{"compound": "Ti3MoAu", "space_group": "Cmcm", "method": "r2SCAN meta-GGA", "minimum Ti–Au interatomic distance [angstrom]": 2.72, "minimum Ti–Mo interatomic distance [angstrom]": 2.72}
{"compound": "CaMg3Au2", "space_group": "No. 26", "method": "r2SCAN meta-GGA", "DOS(E_F) (with SOC) [per eV per atom]": 0.40}